[r²SCAN+rVV10] C5H5Br2N in Pca21, no. 29: m_h* (∥ b) = 1.6 m₀, hole effective mass along a = 32 m₀
[r2SCAN] NdMo6S8 in R-3: mean interband ε″ (800–2500 nm) = 3.1
[r²SCAN+rVV10] Cs2Na2ThSe4 in C2/m, no. 12: electron effective mass along [010] = 0.50 m₀, effective electron mass in the c direction = 0.69 m₀
[r²SCAN+U] FeV2O4 in C2/c, no. 15: effective DOS N_v (T = 300 K) = 2.4e+20 cm^-3, energy offset ΔE to the next same-spin valence band = 0.00 eV, magnitude of the VBM offset between spin channels = 1.69 eV